Calculated properties

Crystal; Space group; Method; Shear modulus G [GPa]; Modulus of elasticity in tension [GPa]; Lateral contraction ratio ν; Calculated density [g/cm³]; Bulk modulus under hydrostatic loading [GPa]; Universal elastic anisotropy index; experimental value
Hf4ZnPN2; P-6m2; DFT (r2SCAN); 114; 280; 0.23; 11.6; 171; 0.04; -
low-temperature tetragonal Pr2NiO4; -; r²SCAN+U; 50.2; 135; 0.34; 7.17; 139; 5.3; -
Gd2GeO5; Pnma; DFT (r2SCAN); 70.8; 183; 0.29; 7.14; 145; 0.26; Gd2GeO5 (P21/c): density 7.07 g/cm³
LaY5Al4; P4/mmm; DFT (r2SCAN); 33.2; 81.7; 0.23; 4.43; 50.7; 1.9; -